[HSE06] MgZnO2 in P4/nmm, (100) surface, 7.5 Å film: ⟨dNN⟩ = 2.040 angstrom, distance between the top and bottom atomic planes of the slab = 5.952 angstrom, minimum atomic pair distance r_min = 1.983 angstrom
[r2SCAN+rVV10] TaWSe3Te in P-6m2, neutral point defect V_Se (site 3 of 3), 36-atom simulation cell, with respect to the elemental phases: formation enthalpy = 3.9 eV
[PET-MAD-S 1.6 (machine-learned potential)] Cu2In2Sb in C2/m, (110) surface, 10.5 Å film: surface energy = 0.3 J/m²
[OFR2] Pd4Au2Cu5 in C2/m, (100) surface, 19.2 Å slab: vacuum work function = 4.7 eV
[r²SCAN] NbMo4Pt2Cu in P-4m2, point defect Pd_Cu, 1-in-4 replacement: average DOS within approximately ±0.4 eV of the Fermi level = 0.752 states/eV per atom
[HISS] K2NiF4-type Ca2SiO4, (001) surface, 17.4 Å slab: ionization potential (IP) = 5.4 eV
[HSE06] CaMgY2Au4 in R-3m, point defect Ti_Ca, 1-in-4 replacement (remark: doubtful: it includes the strain energy of another functional's geometry): energy of substitution = 0.9 eV
[r2SCAN+rVV10] MgScIrNi in F-43m: average DOS within approximately ±0.2 eV of the Fermi level = 0.351 states/eV per atom, mean carrier speed at the Fermi energy = 4.305 10⁵ m/s
[HSE12s] BaBi3 in Pm-3m, (311) surface, 9.1 Å slab: calculated band-gap energy = 0.0 eV
[r²SCAN] Ca3N2 in P-3m1, (11-20) surface, 9.6 Å slab: calculated minimum direct band gap = 0.974 eV [lab value: bulk Ca3N2 (α, anti-bixbyite, Ia-3): band gap 1.55 eV]
[HSEsol] Au4Ag3In2 in C2/m, (100) surface, 8.8 Å slab: vacuum work function = 4.3 eV
[PET-MAD-S 1.6 (machine-learned potential)] HfWSi in Pnma, (100) surface, 6.9 Å film: surface energy = 3.4 J/m²